Task: estimate the WC result for Ni<sub>5</sub>In (Cmmm) (ISPIN = 1).
Answer: calculated energy band gap 0.00 eV

Q: What does HSE06 hybrid DFT give for Ba<sub>2</sub>ZrS<sub>2</sub>Te<sub>2</sub> (I4/mmm) (under uniaxial strain of +3% in the [001] direction)?
A: The calculated energy band gap is 0.65 eV.

Task: estimate the DSH result for β-Mg<sub>2</sub>V<sub>2</sub>O<sub>7</sub>.
Answer: calculated energy band gap 5.78 eV

Task: estimate the HSEsol result for Pt<sub>3</sub>Ir<sub>2</sub>PdNi<sub>6</sub> (Pmm2).
Answer: calculated energy band gap 0.00 eV